Formula & Symmetry & Case & Method & Remark & Result \\
\hline
Al$_{3}$PtLa$_{2}$CaGe$_{2}$ & #38 & - & PET-OMat-S (machine-learned potential) & - & lowest optical phonon at the zone centre (negative if imaginary) 72.26 cm⁻¹ \\
CdMg$_{3}$F$_{8}$ & #71 & - & r2SCAN meta-GGA & - & density 3.905 g/cm³; mean distance to the nearest neighbour 2.008 Å; lattice constant a 6.345 Å; lattice constant b 6.673 Å; lattice constant c 6.776 Å; mean distance from Mg to its 6 nearest neighbours 2.013 Å \\
Pt$_{5}$PdTa$_{4}$ & #38 & - & DFT (PBEsol) & - & bulk modulus 256 GPa \\
BiOsBa$_{2}$O$_{6}$ & #148 & [1$\bar{1}$00] axis strained uniaxially by +1.5% & r2SCAN meta-GGA & not the ground state & volume 15.4 Å³ per atom \\
Mo3SSe5 & P3m1 & - & DFT-LDA & - & formation energy -0.55 eV per atom \\
Cd$_{4}$SrSe$_{2}$S$_{3}$ & #71 & - & DFT (PBEsol) & - & volume 22.0 Å³ per atom \\
Rh$_{5}$Ti & #65 & at 10 GPa & r2SCAN meta-GGA & without LO-TO splitting & highest zone-center phonon frequency 278 cm⁻¹ \\
Cu2NiSiSe2Te2 & C2 & - & HSE06 hybrid DFT & - & density of states within about 0.2 eV of the Fermi level 0.368 states/eV per atom \\
Li$_{3}$PS$_{3}$ & #160 & - & r2SCAN meta-GGA & - & hole mass (harmonic mean over directions) 1.978 m_e \\
cubic MnZrF6 & Fm-3m & +1% biaxial strain in the (001) plane & HSE06 hybrid DFT & - & largest spin moment on one atom 4.480 μB; energy relative to the unstrained cell 1.909 meV/atom; mean in-plane stress, positive in tension 1.681 GPa \\
CuTa$_{3}$ & #223 & constrained to the Ta$_{3}$Au lattice & TM & - & theoretical band gap 0.00 eV \\
Y$_{4}$Se$_{3}$SCl$_{4}$ & #42 & - & DSH & - & theoretical band gap 4.21 eV \\
Cu3AsTe4 & I-42m & +2% uniaxial strain along [100], other dimensions held & DFT-LDA & - & density of states within about 0.2 eV of the Fermi level 0.467 states/eV per atom \\
GaMnSi & #129 & - & HISS & - & volume 11.7 Å³ per atom \\
SnVGe2 & Pmc21 & - & DFT (PBEsol) & - & theoretical band gap 0.00 eV \\
CdZnBeS$_{2}$Se & #4 & - & r2SCAN meta-GGA & - & static dielectric constant 9.2 \\